| crystal | symmetry | case | theory | remark | E_f [eV atom⁻¹] |
|---|---|---|---|---|---|
| Sr2ErPt4Ga3 | P-4m2 | - | SevenNet-l3i5 (machine-learned potential) | - | -0.9 |
| Al3Ru2Mn | P4/mmm | - | r²SCAN | doubtful | -0.6 |
| Co3RhNb2 | R-3m | - | RPA@r2SCAN | - | -0.1 |
| CaCoNiSi2 | P42/mmc | - | PBEsol | - | -0.7 |
| Al2NiIr2CoHf2 | P-4m2 | - | LDA | doubtful: it includes the strain energy of another functional's geometry | -0.8 |
| CuAlSiO4 | I-4 | - | RPA@r2SCAN | doubtful: it includes the strain energy of another functional's geometry | -2.6 |
| chalcopyrite zinc tin nitride | I-42d | - | vdW-DF-C09 | - | -0.3 |
| CaSiCl6 | Fm-3m | - | LDA | - | -1.6 |
| NbHfSe4 | P-3m1 | - | r2SCAN+rVV10 | - | -1.2 |
| Ir4Zr3HfCa2 | C222 | - | r²SCAN | - | -0.8 |
| Ti5TaC2 | Pm | - | PET-OMat-S (machine-learned potential) | - | -0.4 |
| Be2Si2P3As | P1 | P1 configuration, 58% heteroatomic pairs | r²SCAN | - | -0.4 |
| Hf3AlN2 | Immm | - | vdW-DF-cx | - | -1.1 |
| Mn5PdCo6 | Cmmm | - | MACE-MPA-0 (machine-learned potential) | - | 0.0 |
| Pb3SiO5 | I4/mcm | - | LDA | doubtful: it includes the strain energy of another functional's geometry | -1.9 |
| GaLaOSe2 | P4/nmm | - | MACE-MPA-0 (machine-learned potential) | - | -1.8 |
| InKC2O6 | R-3 | - | MACE-MPA-0+D3(BJ) (machine-learned potential) | - | -1.8 |
| In7Cd | Fm-3m | - | GAM | - | 0.0 |
| In3B5N6As2 | Pmm2 | - | rev-vdW-DF2 | - | 0.3 |
| GaInSb2 | P3m1 | - | LDA | - | -0.1 |
| Hf2PbSr3O9 | P-3m1 | - | LDA | doubtful: it includes the strain energy of another functional's geometry | -3.1 |
| VWS4 | R3m | - | r2SCAN+D3(BJ) | doubtful: it includes the strain energy of another functional's geometry | -1.0 |
| Pt3W2 | I4/mmm | - | r²SCAN | - | -0.2 |
| ThSeF2 | Pmmn | - | PBEsol | - | -3.2 |